Calculated properties

Compound; Symmetry; System; Method; Remark; Surface energy [J/m2]; expt.
ordered Hg0.5Zn0.5S0.75Se0.25; P3m1, trigonal; (11-20) face, 10.2 Å film; PET-MAD-S 1.6 (machine-learned potential); -; 0.3; -
PbGeSSe; Pmn2_1, orthorhombic; (1 0 0) face, 10.2 Å film; PET-OMAD-S (machine-learned potential); -; 0.4; -
α-cobalt; P6_3/mmc, hexagonal; (0001) face, 15.9 Å film; DFT (PBE); doubtful: it includes the strain energy of another functional's geometry; 2.1; Co (β (HCP), P63/mmc): mean surface energy 2.1 J/m²
zincblende magnesia; -; (1 1 0) face, 6.4 Å film; PET-OMAD-S (machine-learned potential); -; 1.4; MgO (Fm-3m): mean surface energy 1.04 J/m² (powder, smoke particles, heat of solution)
rutile VO2; P42/mnm; (100) surface, 9.1 Å film; DFT (PBE); doubtful: it includes the strain energy of another functional's geometry; 0.4; -
Al2NP; R-3m, rhombohedral; (11-20) face, 4.7 Å film; PET-OMat-S (machine-learned potential); -; 1.1; -
ilmenite-type lithium tantalate; R-3, rhombohedral; (11-20) face, 5.3 Å film; PET-OMat-S (machine-learned potential); -; 0.5; -
Zn3S2Se; Imm2, orthorhombic; (1 0 0) face, 7.6 Å film; PBEsol+U; doubtful: it includes the strain energy of another functional's geometry; 0.5; -